Simulation summary

formula	case	method	remark	result
CoCp(CO)2 adsorbed on α-cristobalite SiO2(101) with 4.9 single silanols per nm²	coverage 0.61 per nm², intact	r²SCAN+rVV10	-	shortest O-H···O hydrogen bond length, from surface H to acceptor O 2.03 Å; largest Δd(Co-C) on adsorption 0.022 Å; largest adsorption-induced change in C-C bond length 0.011 Å
CF3COOH adsorbed on an amorphous Si3N4 surface carrying 4.3 NH2 and 4.3 NH groups per nm²	molecularly adsorbed at 0.86 per nm²	r²SCAN+rVV10	one small patch, and a learned potential made the glass; the surface is metastable, as it has a lower form; at best metastable, as a reacted form is lower in r2SCAN+rVV10	smallest H-acceptor separation among adsorbate-donated O-H···N hydrogen bonds 1.54 Å; largest Δd(O-H) on adsorption 0.100 Å; largest Δd(C-O) on adsorption -0.040 Å; largest Δd(C-F) on adsorption 0.012 Å
Hf(MeCp)2Me(OMe) adsorbed on hydroxylated α-Al2O3(0001), with 15.3 bridging OH per nm²	coverage 0.73 per nm², intact	r²SCAN+rVV10	-	shortest O-H···O hydrogen bond length, from surface H to acceptor O 2.13 Å; largest Δd(Hf-O) on adsorption 0.045 Å; largest Δd(Hf-C) on adsorption 0.038 Å; largest Δd(C-O) on adsorption 0.020 Å
acetone adsorbed on 4H-SiC(0001), with one OH on each top Si atom	molecularly adsorbed at 1.02 per nm²	r²SCAN+rVV10	an idealized termination	shortest O-H···O hydrogen bond length, from surface H to acceptor O 1.96 Å
HNEtMe adsorbed on Si(100)-(2×1), with one OH and one H on each dimer, and every OH on the same side of the row	molecularly adsorbed at 0.85 per nm²	r²SCAN+rVV10	-	shortest hydrogen bond donated by surface O-H groups, H···N distance 1.54 Å; largest Δd(C-H) on adsorption -0.011 Å; largest Δd(C-N) on adsorption 0.010 Å